Calculations on Fe4Co3Pd (space group Im-3m, cubic) with DFT-LDA yield a volume of 11 Å3/atom. With DFT-LDA, we obtain for In3Ga2AlP6 (space group Cm, monoclinic) a formation energy per atom of -0.3 eV atom⁻¹.